- aqueous [CuI(H2O)3], distorted tetrahedral, singlet: ωB97M-V/SMD//B3LYP-D4 with no outer waters intrinsic atomic orbital charge on Cu 0.62 e, intrinsic atomic orbital charge on the I ligand -0.77 e, mean intrinsic atomic orbital charge per water ligand 0.05 e, intrinsic atomic orbital charge on the most positive H 0.425 e
- [Cu(C2H3N3)(H2O)2]+ (solvent: water), T-shaped, singlet, ligand bound by 1 ring N, protonated at ring N; ligand, in any protonation state: 1,2,3-triazole: ωB97M-V/SMD//B3LYP-D4 with no outer waters intrinsic atomic orbital charge on Cu 0.73 e, intrinsic atomic orbital charge on the 1,2,3-triazole ligand 0.15 e, mean intrinsic atomic orbital charge per water ligand 0.06 e, intrinsic atomic orbital charge on the most positive H 0.443 e
- aqueous [Cu(CH2N5)2]⁻, linear, singlet, ligand bound by 2 ring N; ligand, in any protonation state: 5-aminotetrazolate: ωB97M-V/SMD//B3LYP-D4 with no outer waters intrinsic atomic orbital charge on Cu 0.65 e, mean intrinsic atomic orbital charge per 5-aminotetrazolate ligand -0.83 e, intrinsic atomic orbital charge on the most positive H 0.337 e
- aqueous [Cu(H3SiO4)2(H2O)4], octahedral, doublet, ligand bound by 2 O, protonated at O ×6; ligand, in any protonation state: silicate: ωB97M-V/SMD//B3LYP-D4 with no outer waters intrinsic atomic orbital charge on Cu 1.43 e, mean intrinsic atomic orbital charge per H3SiO4 ligand -0.80 e, mean intrinsic atomic orbital charge per water ligand 0.04 e, intrinsic atomic orbital charge on the most positive H 0.429 e, spin population on Cu 0.78
- aqueous [Cu(C2H6O7P2)(H2O)]⁻, distorted T-shaped, singlet, ligand bound by 2 phosphoryl O, protonated at alcohol O and phosphoryl O ×2; ligand, in any protonation state: 1-hydroxyethane-1,1-diphosphonate: ωB97M-V/SMD//B3LYP-D4 with no outer waters intrinsic atomic orbital charge on Cu 0.73 e, intrinsic atomic orbital charge on the 1-hydroxyethane-1,1-diphosphonate ligand -1.82 e, intrinsic atomic orbital charge on the water ligand 0.09 e, intrinsic atomic orbital charge on the most positive H 0.440 e
- [Cu(HS)(H2O)4]+ (solvent: water), square pyramidal, doublet; ligand, in any protonation state: sulfide: ωB97M-V/SMD//B3LYP-D4 with no outer waters intrinsic atomic orbital charge on Cu 1.30 e, intrinsic atomic orbital charge on the HS ligand -0.61 e, mean intrinsic atomic orbital charge per water ligand 0.08 e, intrinsic atomic orbital charge on the most positive H 0.438 e, spin population on Cu 0.66
- aqueous [CuF(OH)(H2O)3], square pyramidal, doublet: ωB97M-V/SMD//B3LYP-D4 with no outer waters intrinsic atomic orbital charge on Cu 1.45 e, intrinsic atomic orbital charge on the F ligand -0.85 e, mean intrinsic atomic orbital charge per water ligand 0.06 e, intrinsic atomic orbital charge on the hydroxide ligand -0.79 e, intrinsic atomic orbital charge on the most positive H 0.432 e, spin population on Cu 0.77